{"compound": "GeSSe", "space_group": "P3m1, trigonal", "method": "PET-MAD-S 1.6+D3(BJ) (machine-learned potential)", "formation energy per atom [eV per atom]": -0.26}